First-principles data

ωB97M-V/C-PCM//B3LYP-D4 with no outer waters predicts that ligand substitution in water (C4H5NO4²⁻ + [Fe(H2O)6]³⁺ ⇌ [Fe(C4H5NO4)(H2O)3]⁺ + 3 H2O) (ligand, in any protonation state: iminodiacetate) (remark: the same calculation in ωB97M-V/SMD missed its lab check) has a lg K for complex formation at 25 °C of 50.2.
r2SCAN-D4/SMD//B3LYP-D4 with 12 explicit outer waters gives the reaction [Ru(H2O)6]³⁺ + C2H7NO ⇌ [Ru(C2H7NO)(H2O)4]³⁺ + 2 H2O in aqueous solution (ligand, in any protonation state: ethanolamine) (remark: the same calculation in ωB97M-V/SMD missed its lab check; the method's mean absolute error on like measurements is 1.9 log units) a lg K for complex formation at 25 °C of 11.7.
ωB97M-V/SMD//B3LYP-D4 with no outer waters gives the formation of [Mn(C2H3O2)(H2O)4]⁺ from [Mn(H2O)6]²⁺ and C2H3O2⁻ with release of 2 H2O in aqueous solution (ligand, in any protonation state: acetate) (remark: this method missed its lab check; the method's mean absolute error on like measurements is 8.1 log units) a lg K for complex formation at 25 °C of 6.7 and a standard free energy of reaction (ΔG°_r, 25 °C) of -38.5 kJ mol⁻¹.
r2SCAN-D4/SMD//B3LYP-D4 with 12 explicit outer waters gives complex formation in water (C5H7O2⁻ + [Al(H2O)6]³⁺ ⇌ [Al(C5H7O2)(H2O)4]²⁺ + 2 H2O) (ligand, in any protonation state: acetylacetonate) (remark: the same calculation in ωB97M-V/SMD missed its lab check; the method's mean absolute error on like measurements is 1.9 log units) a lg K for complex formation at 25 °C of 14.0.
PBE0-D3(BJ)/SMD//B3LYP-D4 with 12 explicit outer waters gives complex formation in water (C5H7O2⁻ + [La(H2O)9]³⁺ ⇌ [La(C5H7O2)(H2O)7]²⁺ + 2 H2O) (ligand, in any protonation state: acetylacetonate) (remark: the same calculation in ωB97M-V/SMD missed its lab check; the method's mean absolute error on like measurements is 2.2 log units) a lg K for complex formation at 25 °C of 9.3.
ωB97M-V/SMD//B3LYP-D4 with 12 explicit outer waters plus a DLPNO-CCSD(T) correction found without them predicts that the aqueous-phase displacement of H2O from the [InCl(H2O)5]²⁺ ion by Cl⁻ to form [InCl2(H2O)4]⁺ (remark: the same calculation in ωB97M-V/SMD missed its lab check; the method's mean absolute error on like measurements is 2.3 log units) has a lg K for complex formation at 25 °C of 6.3.
ωB97M-V/SMD//B3LYP-D4 with no outer waters gives the formation of [Hg(CH3N5)(OH)(H2O)2]⁺ from [Hg(H2O)6]²⁺ and CH2N5⁻ with release of 3 H2O in aqueous solution (ligand, in any protonation state: 5-aminotetrazolate) (remark: this method missed its lab check; the method's mean absolute error on like measurements is 8.1 log units) a lg K for complex formation at 25 °C of 14.5 and a standard free energy of reaction (ΔG°_r, 25 °C) of -83.0 kJ mol⁻¹.
PBE0-D3(BJ)/SMD//B3LYP-D4 with no outer waters gives the aqueous-phase displacement of H2O from the [AlF(H2O)5]²⁺ ion by F⁻ to form [AlF2(H2O)4]⁺ (remark: the same calculation in ωB97M-V/SMD missed its lab check; the method's mean absolute error on like measurements is 8.8 log units) a lg K for complex formation at 25 °C of 23.7.
PBE0-D3(BJ)/SMD//B3LYP-D4 with 12 explicit outer waters predicts that the reaction [Cu(H2O)6]²⁺ + C3H10N2 ⇌ [Cu(C3H10N2)(H2O)3]²⁺ + 3 H2O in aqueous solution (ligand, in any protonation state: 1,3-diaminopropane) (remark: the same calculation in ωB97M-V/SMD missed its lab check; the method's mean absolute error on like measurements is 2.2 log units) has a lg K for complex formation at 25 °C of 17.2.
LC-ωPBE-D3(BJ)/SMD//B3LYP-D4 with no outer waters predicts that the aqueous equilibrium [Co(H2O)6]²⁺ + C5H7O2⁻ ⇌ [Co(C5H7O2)(H2O)4]⁺ + 2 H2O (ligand, in any protonation state: acetylacetonate) (remark: the same calculation in ωB97M-V/SMD missed its lab check; the method's mean absolute error on like measurements is 8.8 log units) has a lg K for complex formation at 25 °C of 15.1.
ωB97M-V/SMD//B3LYP-D4 with no outer waters predicts that the displacement of 2 H2O from [Ni(H2O)6]²⁺(aq) by C2H2O2S²⁻(aq) to form [Ni(C2H2O2S)(H2O)4](aq) (ligand, in any protonation state: thioglycolate) (remark: this method missed its lab check; the method's mean absolute error on like measurements is 8.1 log units) has a lg K for complex formation at 25 °C of 22.6 and a standard free energy of reaction (ΔG°_r, 25 °C) of -129.0 kJ mol⁻¹.
ωB97M-V/C-PCM//B3LYP-D4 with no outer waters predicts that the complexation reaction [WF6(H2O)] + F⁻ ⇌ [WF7]⁻ + H2O in aqueous solution (remark: the same calculation in ωB97M-V/SMD missed its lab check) has a lg K for complex formation at 25 °C of 26.0.